Calculated properties

transition-state theory on ωB97M-V//r2SCAN+rVV10 run on OH-terminated amorphous SiO2 (4.1 OH nm⁻²), reaction [C2H3O2]* + MoOF4 → F* + [C2H3O2]MoOF3 at a full inhibitor layer of acetic acid (bound by AcOH + OH* → C2H3O2* + H2O; 3.4 per nm²), less one molecule per cell,, lateral cell area 1.45 nm², under 10 Pa of gas (remark: not checked against measurements; one patch of a glass that a learned potential made; the slab has a lower form; with estimated vibrations) finished: Arrhenius activation energy of desorption of the gaseous product (400 °C) = 0.83 eV, log10 of the rate constant of desorption of the gaseous product in s⁻¹ (400 °C) = 13.1
transition-state theory on r2SCAN+rVV10 run on w-CoO(0001) with a bridging OH density of 5.7 × 10¹⁴ cm⁻² (Co native oxide model), reaction Ru(EtCp)2 → C14H17Ru* + H* (by C-H scission, and then H2O leaves to the gas; Ru(EtCp)2 = bis(ethylcyclopentadienyl)ruthenium) at a full inhibitor layer of aniline (bound by aniline + OH* → C6H6N* + H2O; 3.6 per nm²), less one molecule per cell,, lateral cell area 1.40 nm², under 10 Pa of gas (remark: not checked against measurements; other bonds change too; the reference layer relaxed to a lower form; with estimated vibrations) finished: Arrhenius activation energy of desorption of the gaseous product (250 °C) = 1.31 eV, log10 of the prefactor of desorption of the gaseous product in s⁻¹ (250 °C) = 17.1, log10 of the rate constant of desorption of the gaseous product in s⁻¹ (250 °C) = 4.5
transition-state theory on rev-vdW-DF2//r2SCAN+rVV10 run on OH-terminated amorphous HfO2 (6.7 OH nm⁻²), reaction [C4H9S]* + HfI4 → I* + [C4H9S]HfI3 at a full inhibitor layer of butanethiol (bound by BuSH + OH* → C4H9S* + H2O; 3.3 per nm²), lateral cell area 1.19 nm², under 10 Pa of gas (remark: not checked against measurements; in the adsorbed product the ligand only bridges to the surface; one patch of a glass that a learned potential made; with estimated vibrations) finished: Arrhenius activation energy of desorption of the gaseous product (250 °C) = 0.79 eV, log10 of the rate constant of desorption of the gaseous product in s⁻¹ (250 °C) = 13.0
transition-state theory on r2SCAN+rVV10 run on Cl-capped silicon (100)-(2×1) surface, one Cl on each atom of the dimers, reaction Cl* + aniline → NHPh* + HCl, lateral cell area 1.18 nm², under 10 Pa of gas (remark: not checked against measurements) finished: Arrhenius activation energy of desorption of the gaseous product (250 °C) = 0.15 eV, log10 of the prefactor of desorption of the gaseous product in s⁻¹ (250 °C) = 13.5, log10 of the rate constant of desorption of the gaseous product in s⁻¹ (250 °C) = 12.0
transition-state theory on HSE06-D3(BJ)//r2SCAN+rVV10 run on amorphous Si3N4 surface with 4.3 NH2 nm⁻² and 4.3 NH nm⁻², reaction [C3H4F3S]* + MoO2Cl2 → Cl* + [C3H4F3S]MoO2Cl at a full inhibitor layer of CF3C2H4SH (bound by CF3C2H4SH + NH2* → C3H4SF3* + NH3; 3.4 per nm²), lateral cell area 1.16 nm², under 10 Pa of gas (remark: not checked against measurements; its edge-sharing tetrahedra may be unusually reactive; one patch of a glass that a learned potential made; the slab has a lower form; with estimated vibrations) finished: Arrhenius activation energy of desorption of the gaseous product (400 °C) = 0.88 eV, log10 of the rate constant of desorption of the gaseous product in s⁻¹ (400 °C) = 12.5
transition-state theory on rev-vdW-DF2//r2SCAN+rVV10 run on NH2/OH/NH-terminated amorphous Si2N2O (1.7, 3.4 and 3.4 groups/nm², respectively), reaction N-H* + PCl3 → N-PCl2* + HCl, lateral cell area 1.18 nm², under 10 Pa of gas (remark: not checked against measurements; its edge-sharing tetrahedra may be unusually reactive; one patch of a glass that a learned potential made; the adsorbed by-product has given its proton to another atom; the slab has a lower form) finished: Arrhenius activation energy of desorption of the gaseous product (250 °C) = 0.59 eV, log10 of the rate constant of desorption of the gaseous product in s⁻¹ (250 °C) = 10.8
transition-state theory on rev-vdW-DF2//r2SCAN+rVV10 run on AlN(0001), with NH2 on three in four of the top Al atoms and NH3 on the rest, carrying the product of N-H* + Ru(EtCp)2 → N-Ru(EtCp)* + EtCpH, reaction Ru(EtCp)* + H2 → RuH* + EtCpH, lateral cell area 1.00 nm², under 10 Pa of gas (remark: not checked against measurements; a structure isn't fully relaxed; the polar slab has an unscreened field; the precursor's own reaction is doubtful; the reference surface relaxed to a lower form) finished: Arrhenius activation energy of desorption of the gaseous product (250 °C) = 2.39 eV, log10 of the rate constant of desorption of the gaseous product in s⁻¹ (250 °C) = -4.1
transition-state theory on rev-vdW-DF2//r2SCAN+rVV10 run on hydroxylated monoclinic ZrO2(-111), with 4.5 bridging OH per nm², reaction O-H* + MoO2Cl2 → O-MoO2Cl* + HCl at a full inhibitor layer of bis(dimethylamino)dimethylsilane (bound by SiMe2(NMe2)2 + H* → SiC4H12N* + C2H7N; 2.3 per nm²), less one molecule per cell,, 1.33 nm² cell, gas at 10 Pa (remark: not checked against measurements; with estimated vibrations) finished: Arrhenius activation energy of desorption of the gaseous product (400 °C) = 0.32 eV, log10 of the rate constant of desorption of the gaseous product in s⁻¹ (400 °C) = 12.8
transition-state theory on ωB97M-V//r2SCAN+rVV10 run on OH-terminated amorphous TiO2 (4.1 OH nm⁻²), reaction C4H10O3P* + H2 → BuPO3H2 + H* at a full inhibitor layer of butylphosphonic acid (bound by BuPO3H2 + OH* → PC4H10O3* + H2O; 3.4 per nm²), lateral cell area 1.46 nm², under 10 Pa of gas (remark: r2SCAN+rVV10 missed its lab check on layers' densities and losses; one patch of a glass that a learned potential made) finished: Arrhenius activation energy of desorption of the gaseous product (250 °C) = 1.34 eV, log10 of the rate constant of desorption of the gaseous product in s⁻¹ (250 °C) = 7.8
transition-state theory on rev-vdW-DF2//r2SCAN+rVV10 run on F-terminated TiN(111) (a full F monolayer on the sites of the next N layer), reaction F* + aniline → NHPh* + HF, lateral cell area 0.93 nm², under 10 Pa of gas (remark: not checked against measurements) finished: Arrhenius activation energy of desorption of the gaseous product (250 °C) = 0.13 eV, log10 of the rate constant of desorption of the gaseous product in s⁻¹ (250 °C) = 13.0
transition-state theory on optB88-vdW//r2SCAN+rVV10 run on Ru(0001) surface covered by disordered RuO2 with 3.8 OH/nm² (Ru native-oxide model), reaction OH* + AcOH → OAc* + H2O (AcOH = acetic acid), lateral cell area 1.57 nm², under 10 Pa of gas (remark: not checked against measurements; an upper limit; its electronic state is in doubt; one patch of a glass that a learned potential made; the path is probably at a poor site) finished: Arrhenius activation energy of desorption of the gaseous product (250 °C) = 0.77 eV, log10 of the rate constant of desorption of the gaseous product in s⁻¹ (250 °C) = 9.0
transition-state theory on ωB97M-V//r2SCAN+rVV10 run on OH-terminated amorphous Al2O3 (7.2 OH nm⁻²), reaction OH* + HCOOH → O2CH* + H2O, lateral cell area 1.11 nm², under 10 Pa of gas (remark: not checked against measurements; one patch of a glass that a learned potential made; other bonds change too; the slab has a lower form; with estimated vibrations) finished: Arrhenius activation energy of desorption of the gaseous product (250 °C) = 0.99 eV, log10 of the rate constant of desorption of the gaseous product in s⁻¹ (250 °C) = 7.0
transition-state theory on optB88-vdW//r2SCAN+rVV10 run on OH-covered Cu2O(100) (5.6 bridging OH per nm²), a model for native Cu oxide, reaction O-H* + SiMe3(NMe2) → O-SiMe3* + HNMe2 (SiMe3(NMe2) = (dimethylamino)trimethylsilane), lateral cell area 1.43 nm², under 10 Pa of gas (remark: not checked against measurements) finished: Arrhenius activation energy of desorption of the gaseous product (250 °C) = 0.64 eV, log10 of the rate constant of desorption of the gaseous product in s⁻¹ (250 °C) = 10.6
transition-state theory on r2SCAN+rVV10 run on a-WO3 surface (4.1 OH nm⁻²) representing the native oxide of tungsten, reaction O-H* + Hf(NEtMe)4 → O-Hf(NEtMe)3* + HNEtMe (Hf(NEtMe)4 = tetrakis(ethylmethylamido)hafnium), lateral cell area 1.46 nm², under 10 Pa of gas (remark: not checked against measurements; an upper limit; one patch of a glass that a learned potential made) finished: Arrhenius activation energy of desorption of the gaseous product (250 °C) = 0.85 eV, log10 of the prefactor of desorption of the gaseous product in s⁻¹ (250 °C) = 19.1, log10 of the rate constant of desorption of the gaseous product in s⁻¹ (250 °C) = 10.9
transition-state theory on r2SCAN+rVV10 run on OH-terminated amorphous Ta2O5 (4.7 OH nm⁻²), reaction O-H* + Si(nPr)(OMe)3 → O-Si(nPr)(OMe)2* + MeOH (Si(nPr)(OMe)3 = trimethoxy(propyl)silane), lateral cell area 1.27 nm², under 10 Pa of gas (remark: not checked against measurements; one patch of a glass that a learned potential made; other bonds change too; the slab has a lower form) finished: Arrhenius activation energy of desorption of the gaseous product (250 °C) = 0.71 eV, log10 of the prefactor of desorption of the gaseous product in s⁻¹ (250 °C) = 16.1, log10 of the rate constant of desorption of the gaseous product in s⁻¹ (250 °C) = 9.3
transition-state theory on optB88-vdW//r2SCAN+rVV10 run on amorphous MoO3 with 4.1 OH/nm² (model of the native oxide on Mo), reaction O-H* + Hf(NMe2)4 → O-Hf(NMe2)3* + HNMe2 (Hf(NMe2)4 = tetrakis(dimethylamido)hafnium) at a full inhibitor layer of ethanol (bound by EtOH + OH* → C2H5O* + H2O; 3.4 per nm²), less one molecule per cell,, lateral cell area 1.46 nm², under 10 Pa of gas (remark: not checked against measurements; may be too low, as electrons probably enter the slab's coarsely sampled conduction band; one patch of a glass that a learned potential made; with estimated vibrations) finished: Arrhenius activation energy of desorption of the gaseous product (250 °C) = 1.00 eV, log10 of the rate constant of desorption of the gaseous product in s⁻¹ (250 °C) = 9.1
transition-state theory on rev-vdW-DF2//r2SCAN+rVV10 run on bare Cu(111) slab, reaction C6H9* + H2O → hexyne + OH* at a full inhibitor layer of 3-hexyne (bound by hexyne → C6H9* + ½ H2; 2.7 per nm²), lateral cell area 1.48 nm², under 10 Pa of gas (remark: r2SCAN+rVV10 missed its lab check on layers' densities and losses) finished: Arrhenius activation energy of desorption of the gaseous product (250 °C) = 1.28 eV, log10 of the rate constant of desorption of the gaseous product in s⁻¹ (250 °C) = 7.2
transition-state theory on rev-vdW-DF2//r2SCAN+rVV10 run on bare W(110) slab, reaction C4H7O* + H2O → butanal + OH* at a full inhibitor layer of butanal (bound by butanal → C4H7O* + ½ H2; 4.0 per nm²), lateral cell area 1.48 nm², under 10 Pa of gas (remark: r2SCAN+rVV10 missed its lab check on layers' densities and losses; other bonds change too) finished: Arrhenius activation energy of desorption of the gaseous product (250 °C) = 1.12 eV, log10 of the rate constant of desorption of the gaseous product in s⁻¹ (250 °C) = 8.5